DFT results

According to PBE0-D3(BJ)//ωB97X-D3(BJ), the ionizing electron–GeH(OH) collision producing GeH + OH⁺ + 2e in the gas phase (remark: not checked against measurements) has a thermochemical threshold Eth(0 K) of 17.12 eV.

At the HSE06 level, a threefold-coordinated Si atom (Si_3≡Si•) near the interface of HfO2/SiO2 on Si(001) (0.6 Å into the Si from interface 4, the lower (001) face of Si against SiO2, total charge 0, reaction: Si-H + H2O → Si-OH + H2) (remark: one path at one site in one model; an end point may not be fully relaxed; more than one step, with one saddle converged; the products have a lower arrangement; not checked against measurements) shows a barrier height for the reverse reaction of 1.71 eV.

At the rev-vdW-DF2 on r2SCAN+rVV10 geometries level, the reaction Hf-O + HF → Hf-F + H-O of one molecule with one Hf-O bond in amorphous phase of HfO2 (single reaction site picked for a low TS: breaking bond 2.08 Å, first shell of attacked Hf 6 O, first shell of leaving O 3 Hf, angles to the bond at leaving atom 106° and 147°) (remark: the same calculation in r2SCAN+rVV10 missed its lab check on reaction energies; a learned potential made the glass; other bonds change too; the search is unsure in glasses with a metal; the molecule falls apart with no barrier; the attacked bond doesn't fully break) shows a net reaction energy E_rxn (reference: molecule in vacuum and empty glass matrix, negative values favorable) of -0.83 eV.

At the PBEsol level, Si (Fd-3m) (under a constant hydrostatic pressure of 8 GPa) shows a cell parameter a of 5.305 Å.

According to ωB97M-V//ωB97X-D3(BJ), NH2⁻ loss from RhCl(NH2)⁻ to form RhCl in the gas phase (remark: not checked against measurements) has a dissociation energy D_0 of 4.11 eV.

According to BEEF-vdW on rescaled rev-vdW-DF2 geometries, migration of the H atom deeper into Pt at its (111) surface (2.1 H atoms per nm², from the lowest-energy adsorption site to the lowest-energy subsurface site at depth ≤ 2.15 Å) has an overall barrier height excluding zero-point energy of 0.87 eV.

According to r2SCAN, an N vacancy in the near-interface region of SiO2 on polar-face GaN (5.9-Å depth in GaN relative to interface 2, (000-1) (N-polar) GaN face adjoining SiO2, bonded to 4 Ga atoms) (remark: one site in one model; not converged with the cell's size; an unsure charge correction; the same calculation in HSE06 missed its lab check) has a Hubbard U of the defect level, U_eff, with q = +2 as the middle charge state of -0.10 eV.

According to HSE06, ZrO2 (polar orthorhombic, No. 29) doped with Gd and Ta on 12.5% and 12.5% of the cation sites respectively (zero stress, single Zr24Gd4Ta4O64 SQS, single domain, axis 1 ∥ long axis, axis 3 ∥ P (fluorite reference)) (remark: not checked against measurements) has an e33 of -2.28 C m⁻², an e31 of -3.45 C m⁻², an e32 of -2.38 C m⁻², an e15 of -0.51 C m⁻² and an e24 of 0.62 C m⁻².

At the DD-PBE0 on HSE06 geometries level, an oxygen interstitial adjacent to an aluminum dopant on a gallium site in indium gallium zinc oxide (#10) (Ga and Zn ordered in rows, charge +1, spin 1/2, about Cs symmetry, nucleus: In with 6 O at 2.09 to 2.27 Å, 3.01 Å from the atom with the most spin, mean of 2 alike) (remark: the isotropic part lacks core polarization) shows a ¹¹⁵In isotropic hyperfine constant of -68.5 MHz and a ¹¹⁵In dipolar hyperfine coupling T (A∥ = A_iso + 2T) of 6.30 MHz.

At the ωB97M-V//ωB97X-D3(BJ) level, gaseous MnI(CO)5 (name: pentacarbonyliodomanganese) (remark: not checked against measurements; the double hybrid and the other functionals disagree; probably a little low, as the bonds to iodine come out too short) shows an EA (vertical) of 0.43 eV.

At the ωB97M-V/SMD//B3LYP-D4 with 12 explicit outer waters level, the aqueous complexation reaction [Co(H2O)6]³⁺ + H3SiO4⁻ = [Co(H3SiO4)(H2O)5]²⁺ + H2O (ligand, in any protonation state: silicate) (remark: this method missed its lab check; the method's mean absolute error on like measurements is 1.8 log units) shows a log10 of the stability constant at 25 °C of 6.4 and a standard Gibbs free energy of reaction at 25 °C of -36.6 kJ mol⁻¹.

At the HSE06 level, a vacant gallium site adjacent to an arsenic dopant on a nitrogen site in gallium mononitride (spin state with total moment 1 μB for defect charge 0 and 0 μB for defect charge -1) (remark: the same atoms are lower as another defect; it has rearranged away from the named sites; the carrier changes its orbital on the way; one vibration describes it poorly; one charge is never the lowest (negative U); from an extrapolated curve; such barriers missed their lab check, and real ones can be far lower) shows a classical electron trapping barrier from configuration-coordinate potential energy curves, defect charge 0 before capture of 1.17 eV.